First-principles data

crystal; system; method; remark; log10 of the zero-point-energy-corrected forward reaction frequency in Hz (s⁻¹) at 125 °C; log10 of the zero-point-energy-corrected forward reaction frequency in Hz (s⁻¹) at 400 °C
near-interfacial V_O in an amorphous SiO2/InGaZnO4 bilayer, both layers amorphous; 1.3 Å into the amorphous InGaZnO4 from interface 1, total charge +2, reaction: H in the O vacancy + H on a nearby anion → the vacancy + H2; r2SCAN + transition-state theory with a kT/h prefactor; "one path at one site in one model; not checked against measurements"; 8.8; 10.7